{"formula": "In4BAs4Sb", "sg": "R3m", "xc": "r²SCAN", "density of electronic states g(E) within roughly 0.2 eV on either side of the Fermi level [states/eV per atom]": 0.062}
{"formula": "Co2Pd3Fe intermetallic", "sg": "No. 25", "case": "[001] axis strained by -1.5%, remaining dimensions unchanged", "xc": "GGA-PBEsol", "density of electronic states g(E) within roughly 0.2 eV on either side of the Fermi level [states/eV per atom]": 0.984, "spin polarization P close to the Fermi level [%]": -72.98, "highest spin moment of any atom [μB]": 3.007}
{"formula": "lithium ruthenium lead oxide LiRuPb2O6", "sg": "No. 87", "xc": "rMS-RPBEl", "density of electronic states g(E) within roughly 0.2 eV on either side of the Fermi level [states/eV per atom]": 0.342}
{"formula": "Ti3MoCo2Cu2 intermetallic", "sg": "No. 99", "xc": "WC", "density of electronic states g(E) within roughly 0.2 eV on either side of the Fermi level [states/eV per atom]": 0.615}
{"formula": "ordered HgSe0.8Te0.2", "sg": "No. 71", "case": "keeping the Sn5Se4Te lattice", "xc": "GGA-PBEsol", "remark": "doubtful", "density of electronic states g(E) within roughly 0.2 eV on either side of the Fermi level [states/eV per atom]": 0.606}
{"formula": "copper zinc telluride CuZnTe2", "sg": "No. 156", "xc": "HSE", "density of electronic states g(E) within roughly 0.2 eV on either side of the Fermi level [states/eV per atom]": 0.376, "mean carrier speed at the Fermi energy [10⁵ m/s]": 6.156}
{"formula": "SrB2PbSe6", "sg": "R-3", "xc": "LDA", "density of electronic states g(E) within roughly 0.2 eV on either side of the Fermi level [states/eV per atom]": 0.235}
{"formula": "Hf3Zr2In3", "sg": "Immm", "case": "on the lattice of Hf3Ti2In3", "xc": "r²SCAN", "density of electronic states g(E) within roughly 0.2 eV on either side of the Fermi level [states/eV per atom]": 0.679, "Hill shear modulus [GPa]": 55.85, "Young's modulus (Voigt–Reuss–Hill average) [GPa]": 147.9, "ν_H": 0.324, "longitudinal sound speed in the polycrystalline material [km/s]": 4.457, "isotropic aggregate V_S [km/s]": 2.273}
{"formula": "β-NiMn", "xc": "LDA", "density of electronic states g(E) within roughly 0.2 eV on either side of the Fermi level [states/eV per atom]": 0.909, "mean carrier speed at the Fermi energy [10⁵ m/s]": 3.071, "spin polarization P close to the Fermi level [%]": -48.59, "highest spin moment of any atom [μB]": 3.240}
{"formula": "TaSiC2", "sg": "Pmm2", "xc": "LDA", "density of electronic states g(E) within roughly 0.2 eV on either side of the Fermi level [states/eV per atom]": 0.343, "mean carrier speed at the Fermi energy [10⁵ m/s]": 4.353}
{"formula": "nickel silicide Ni7Si", "sg": "No. 187", "xc": "r²SCAN", "density of electronic states g(E) within roughly 0.2 eV on either side of the Fermi level [states/eV per atom]": 1.270, "spin polarization P close to the Fermi level [%]": -70.22, "highest spin moment of any atom [μB]": 0.786}
{"formula": "D022 VPt3", "sg": "No. 139", "case": "+2.4% (001) biaxial strain", "experiment": "unstrained VPt3 (phase not stated): ordered moment = 1 μB (for V, 1.7 K, atomically ordered)", "xc": "GGA-PBEsol", "density of electronic states g(E) within roughly 0.2 eV on either side of the Fermi level [states/eV per atom]": 0.962, "mean carrier speed at the Fermi energy [10⁵ m/s]": 2.801, "spin polarization P close to the Fermi level [%]": 20.18, "highest spin moment of any atom [μB]": 0.304, "strain energy [meV per atom]": 16.75, "average of the two in-plane principal stresses (tension taken as positive) [GPa]": 7.729}
{"formula": "LaAuGa6 intermetallic", "sg": "No. 123", "case": "-3% (001) biaxial strain", "xc": "r²SCAN", "density of electronic states g(E) within roughly 0.2 eV on either side of the Fermi level [states/eV per atom]": 0.248, "strain energy [meV per atom]": 13.95, "average of the two in-plane principal stresses (tension taken as positive) [GPa]": -3.451}
{"formula": "CoAl5 intermetallic", "sg": "No. 164", "xc": "MS-PBEl", "density of electronic states g(E) within roughly 0.2 eV on either side of the Fermi level [states/eV per atom]": 0.426, "spin polarization P close to the Fermi level [%]": -23.11, "highest spin moment of any atom [μB]": 0.863}
{"formula": "full-Heusler MnCo2Sn", "experiment": "ordered moment = 4 μB (L2_1, for Mn)", "xc": "PBEsol+SOC", "density of electronic states g(E) within roughly 0.2 eV on either side of the Fermi level [states/eV per atom]": 0.317, "highest spin moment of any atom [μB]": 3.130, "maximum on-site orbital magnetic moment (absolute value) [μB]": 0.034}
{"formula": "BaMgZn5P2", "sg": "P4/mmm", "xc": "r²SCAN", "remark": "doubtful", "density of electronic states g(E) within roughly 0.2 eV on either side of the Fermi level [states/eV per atom]": 0.310}
{"formula": "NbPt3", "sg": "Pm-3m", "case": "+1.5% uniaxial strain along [001]", "xc": "HSE", "density of electronic states g(E) within roughly 0.2 eV on either side of the Fermi level [states/eV per atom]": 1.082, "mean carrier speed at the Fermi energy [10⁵ m/s]": 3.072}
{"formula": "vanadium nitride V4N", "sg": "No. 221", "case": "+1% (110) biaxial strain", "xc": "HSE", "density of electronic states g(E) within roughly 0.2 eV on either side of the Fermi level [states/eV per atom]": 0.551, "strain energy [meV per atom]": -11.94, "average of the two in-plane principal stresses (tension taken as positive) [GPa]": -8.153}
{"formula": "zirconium palladium nickel silicide Zr2PdNiSi4", "sg": "No. 6", "xc": "optB88-vdW", "density of electronic states g(E) within roughly 0.2 eV on either side of the Fermi level [states/eV per atom]": 0.557}
{"formula": "PdIn5", "sg": "P4/mmm", "case": "+0.75% uniaxial strain along [110]", "xc": "OFR2", "density of electronic states g(E) within roughly 0.2 eV on either side of the Fermi level [states/eV per atom]": 0.383}
{"formula": "Hf3Sn intermetallic", "sg": "No. 194", "xc": "HSE03", "density of electronic states g(E) within roughly 0.2 eV on either side of the Fermi level [states/eV per atom]": 0.689}
{"formula": "LaAu2Li2 intermetallic", "sg": "No. 139", "case": "-0.8% (001) biaxial strain", "xc": "TM", "density of electronic states g(E) within roughly 0.2 eV on either side of the Fermi level [states/eV per atom]": 0.471, "strain energy [meV per atom]": 0.853, "average of the two in-plane principal stresses (tension taken as positive) [GPa]": -0.710}
{"formula": "zirconium nickel arsenide ZrNiAs", "sg": "No. 63", "case": "+0.8% (001) biaxial strain", "xc": "r²SCAN+D3(BJ)", "density of electronic states g(E) within roughly 0.2 eV on either side of the Fermi level [states/eV per atom]": 0.759, "strain energy [meV per atom]": 1.231, "average of the two in-plane principal stresses (tension taken as positive) [GPa]": 1.586}
{"formula": "CaMg intermetallic", "sg": "No. 62", "xc": "AM05", "density of electronic states g(E) within roughly 0.2 eV on either side of the Fermi level [states/eV per atom]": 0.717}
{"formula": "Ti4B3C", "sg": "No. 221", "case": "keeping the Hf4B3C lattice", "xc": "r²SCAN", "density of electronic states g(E) within roughly 0.2 eV on either side of the Fermi level [states/eV per atom]": 0.588}
{"formula": "sodium gallium silicide NaGaSi", "sg": "No. 129", "xc": "r²SCAN+rVV10", "remark": "doubtful", "density of electronic states g(E) within roughly 0.2 eV on either side of the Fermi level [states/eV per atom]": 0.128}
{"formula": "Hf2CrMn intermetallic", "sg": "No. 225", "xc": "SCAN", "density of electronic states g(E) within roughly 0.2 eV on either side of the Fermi level [states/eV per atom]": 0.632, "mean carrier speed at the Fermi energy [10⁵ m/s]": 3.595, "spin polarization P close to the Fermi level [%]": -68.12, "highest spin moment of any atom [μB]": 2.806}
{"formula": "In3GaN3Sb", "sg": "P3m1", "case": "+1% uniaxial strain along [0001]", "xc": "r²SCAN+rVV10", "density of electronic states g(E) within roughly 0.2 eV on either side of the Fermi level [states/eV per atom]": 0.171, "strain energy [meV per atom]": 0.253, "uniaxial tensile stress (negative in compression) [GPa]": 0.686}
{"formula": "RuSe4", "sg": "C2/m", "case": "+1.5% biaxial strain in the (001) plane", "xc": "rev-vdW-DF2", "density of electronic states g(E) within roughly 0.2 eV on either side of the Fermi level [states/eV per atom]": 0.303, "strain energy [meV per atom]": 4.179, "average of the two in-plane principal stresses (tension taken as positive) [GPa]": 2.100}
{"formula": "K2N2Cl", "sg": "No. 12", "case": "under uniaxial strain of +1.5% in the [100] direction", "xc": "GGA-PBEsol", "density of electronic states g(E) within roughly 0.2 eV on either side of the Fermi level [states/eV per atom]": 0.540, "strain energy [meV per atom]": 0.303, "uniaxial tensile stress (negative in compression) [GPa]": 0.298}
{"formula": "SnWS2Se2", "sg": "No. 164", "xc": "vdW-DF3-opt1", "density of electronic states g(E) within roughly 0.2 eV on either side of the Fermi level [states/eV per atom]": 0.269}
{"formula": "tantalum niobium nitride Ta2NbN3", "sg": "No. 174", "case": "-0.75% (0001) biaxial strain", "xc": "GGA-PBEsol", "density of electronic states g(E) within roughly 0.2 eV on either side of the Fermi level [states/eV per atom]": 0.107, "strain energy [meV per atom]": 2.699, "average of the two in-plane principal stresses (tension taken as positive) [GPa]": -5.057}